Calculated properties

Crystal	Symmetry	Case	Theory	Remark	Formation energy [eV]
HfNi2Si3	C2/m	neutral C interstitial, 48-atom cell, from the pure elements	DFT (PBEsol)	-	2.2
Ba₃O₇Sc₂	I4/mmm	neutral missing Ba atom (12-fold site), 24-atom host supercell, chemical potentials taken from the elemental phases	DFT (PBEsol)	-	9.6
ZrCuAl	P-6m2	neutral Zr vacancy (site 2 of 2), 36-atom cell, from the pure elements	PET-MAD-S 1.6 (machine-learned potential)	-	2.9
Al₂MnO₈W	Cmmm	neutral missing O atom (next to 1 Al, 1 Mn and 1 W), 48-atom host supercell, chemical potentials taken from the elemental phases	r2SCAN meta-GGA	-	3.3
Cu₄Ge₃InSr₂	P4̄m2	neutral missing Cu atom (site 1 of 3), 30-atom host supercell, chemical potentials taken from the elemental phases	OFR2	doubtful: it includes the strain energy of another functional's geometry	0.9
Hg3Zn5S8	Pm	neutral Hg vacancy (site 1 of 3), 32-atom cell, from the pure elements	MACE-MPA-0+D3(BJ) (machine-learned potential)	-	2.0
Pd₅ScSi	P4/mmm	neutral Sc self-interstitial, 28-atom host supercell, chemical potentials taken from the elemental phases	N12	doubtful: it includes the strain energy of another functional's geometry	-0.8
Ti4NbAl11	P4mm	neutral Al vacancy (site 4 of 7), 64-atom cell, from the pure elements	MS0	doubtful: it includes the strain energy of another functional's geometry	2.4